DFT results

With r2SCAN meta-GGA, we obtain for Cu4Zn2Ge2S4TeSe3 in P1 an alloy formation enthalpy from the C2 parent compounds Cu<sub>2</sub>ZnGeS<sub>2</sub>Te<sub>2</sub> and Cu<sub>2</sub>ZnGeS<sub>2</sub>Se<sub>2</sub> of 6.985 meV/atom.